At the r2SCAN level, an H atom (neighbours Ga at 1.65 Å (which has 3 O), Zn at 1.95 Å (3 O); nearest O at 2.82 and 2.83 Å) at an O vacancy holding two H (charge +2; as one H on metal and a hydroxyl; the missing O was bonded to 1 Ga and 3 Zn; nearest metals Ga at 1.7 Å, Zn at 2.1 Å, Zn at 2.3 Å, Zn at 2.9 Å and Ga at 3.4 Å) in amorphous Ga-Zn-O with Ga:Zn = 1:2 (remark: such values missed their lab check, which had only other elements; a learned potential made the glass) shows a ²H NMR quadrupolar coupling parameter C_Q of 0.061 MHz and a quadrupolar asymmetry parameter η_Q of 0.23.

At the LDA level, a SnSiSSe monolayer of the SnS structure type whose top side carries Si and Se and whose bottom side carries Sn and S (relaxed from a polar start) (remark: not checked against measurements; another form is lower than the polar one) shows a calculated bandgap of 0.56 eV.

At the RPBE//rev-vdW-DF2 level, RhCl(CO)2* on CO-precovered Rh(211), 7.5 CO nm⁻² (1.07 nm² cell) (remark: the same calculation in rev-vdW-DF2 missed its lab check on clean surfaces; an adsorbed state may be short-lived; it may split as it lands) shows a change in adsorbate binding energy from the clean surface (positive = weakened, negative = strengthened) of 1.80 eV.

At the HSE06 level, the F–Y complex (F(O)–Y(Zr)) in m-zirconium oxide (charge +1, spin 1/2, on the O site with 3 Zr at a mean 2.09 Å, about C1 symmetry, nucleus: Zr with 7 O at 2.07 to 2.19 Å, 2.16 Å from the atom with the most spin) (remark: the isotropic part is numerically unsure by about 3 MHz; the isotropic part lacks core polarization) shows a ⁹¹Zr Fermi contact term A_iso of 11.1 MHz.

At the rev-vdW-DF2 + harmonic transition-state theory level, penetration of atomic oxygen into the aluminum-terminated (100) surface of NiAl (1.5 O atoms/nm², from its most stable site on the surface to that up to 2.15 Å deep) (remark: not checked against measurements; run without spin, though it may be magnetic) shows a log₁₀ rate constant (s⁻¹) at 200 °C of -20.5, a log₁₀ rate constant (s⁻¹) at 300 °C of -14.7 and a log₁₀ rate constant (s⁻¹) at 400 °C of -10.6.

At the r²SCAN+rVV10 level, an unsupported ultrathin film of rutile-phase TiO2 (P42/mnm) consisting of 6 cation planes parallel to (110) (2×1 cell, bare, doped with 1 Al for Ti and 1 F for O per 38 Å² cell, dopants in the outermost cation layer) (remark: not checked against measurements; the k-mesh can miss a band edge) shows an ionization potential (IP) at the face nearest the dopants of 7.50 eV, an IP (far surface) of 7.58 eV, an electron affinity χ on the dopant side of 5.20 eV, an electron affinity of the far surface of 5.28 eV and a calculated bandgap (counting any surface states) of 2.29 eV.

According to G0W0@ωB97X-D3(BJ)//ωB97X-D3(BJ), gaseous Zr(OEt) (name: ethoxozirconium) (remark: not checked against measurements) has a vertical ionization energy from occupied level 13 (counted from the HOMO, degenerate levels as one) of 37.8 eV.

According to transition-state theory with Eckart tunneling on PW6B95-D3(BJ)//ωB97X-D3(BJ), the gas-phase ligand exchange VOCl3 + (CH3)2NNH2 → VO(CH3N(CH3)NH)Cl2 + HCl (remark: the same calculation in ωB97M-V missed its lab check on rates; overstated, as the saddle lies below the reactants) has a decadic logarithm of the reaction rate constant in cm³ per molecule per second at 100 °C in the high-pressure limit of -14.9, a decadic logarithm of the reaction rate constant in cm³ per molecule per second at 200 °C in the high-pressure limit of -15.1, a decadic logarithm of the reaction rate constant in cm³ per molecule per second at 300 °C in the high-pressure limit of -15.2 and a decadic logarithm of the reaction rate constant in cm³ per molecule per second at 400 °C in the high-pressure limit of -15.2.

At the HSE06 on r²SCAN geometries level, an O atom (bonded to 3 In; 2.85 Å from the defect) at an O vacancy with one H 2.5 Å away (charge -1; as H on metal; the missing O was bonded to 2 In, 1 Ga and 1 Zn; the metals nearest to the vacant site are In at 1.6 Å, Ga at 1.7 Å, Zn at 2.3 Å, In at 2.6 Å and In at 3.5 Å) in amorphous phase of In-Ga-Zn-O with 2:3:1 cation stoichiometry (remark: such values missed their lab check; a learned potential made the glass; metals trap two of the electrons, and in HSE06 such forms are almost never as stable as charge +1; the sign means little, as η is near 1) shows a ¹⁷O NMR quadrupolar coupling parameter C_Q of -4.73 MHz.

At the HSE06 level, an O vacancy near the interface of Al2O3 on Ga-terminated GaAs(001) (1.3 Å into the amorphous Al2O3 from interface 2, the lower cation-terminated (001) face of GaAs against Al2O3, at a site bonded to 2 Al + 1 Ga) (remark: one site in one model; this method missed its lab check) shows a (+1/0) charge transition level above the VBM of GaAs of 0.73 eV, a depth of the (+1/0) level below the GaAs conduction band minimum of 0.52 eV, a trap energy E_T − E_V for the +1/0 transition, with respect to the a-Al2O3 valence band of 3.49 eV and an E_C − E_t (+1/0, a-Al2O3) of 1.95 eV.

According to LAK on r²SCAN geometries, an O atom (bonded to 4 In; 3.10 Å from the defect) at interstitial H (charge -1; as a hydroxyl; nearest metals Zn at 2.2 Å, In at 2.3 Å, In at 2.6 Å, In at 2.8 Å and In at 3.4 Å) in amorphous In-Zn-O with In:Zn = 5:1 (remark: such values missed their lab check; a learned potential made the glass; it may ionize in a larger cell; metals trap two of the electrons, and in HSE06 such forms are almost never as stable as charge +1) has a ¹⁷O NMR quadrupolar coupling parameter C_Q of 1.84 MHz.

According to r²SCAN+rVV10, a Cl atom (in AlClHO; bonded to Al; accepting an H bond from O) of the adsorbed product of the step O-AlCl2* + H2O → O-AlCl(OH)* + HCl (earlier: AlCl3 monomer binds at O-H and loses Cl as HCl) on hydroxylated hexagonal La2O3(0001), with 10.0 OH per nm² (coverage 0.83 per nm²) (remark: one of several forms of this termination; the surface is metastable, as it has a lower form; the product may have lower forms) has a d(Cl–Al) of 2.20 angstrom, a hydrogen-bond distance to the H of the donor O–H group of 2.56 angstrom and a height relative to the topmost heavy atom of the surface before adsorption of 2.2 angstrom.